Q: What does GGA-PBEsol give for a (100)-oriented ordered Mg₀.₅Zn₀.₅Se surface [Pna2₁, no. 33] (film 10.6 angstroms in thickness)?
A: The surface energy is 0.4 J/m2.

Q: What does r²SCAN give for a neutral iridium vacancy defect (Vac(Ir)) in BaIrP [P2₁3, no. 198] (supercell size: 48 atoms)?
A: The mean outward shift of the defect site's first shell of neighbours is 0.199 Å and the largest shift of a host atom is 0.206 Å.

Q: What does GGA-PBEsol give for a neutral selenium vacancy defect (Vac(Se)) (next to 2 Bi, 3 In and 1 La) in LaIn₂BiSe₄ [P2/m, no. 10] (pure-element reservoirs, 32-atom supercell)?
A: The defect formation energy is 2.0 eV.

Task: estimate the PBEsol+SOC result for Fe substituting for Ga in SC16 GaAs [Pa-3] (1 in 16) (remark: doubtful: the moment doesn't fit the electron count, so bands are partly filled on this k-mesh).
Answer: net spin moment of the cell 3.952 μB, largest spin moment on one atom 3.046 μB and largest orbital moment on one atom, in size 0.178 μB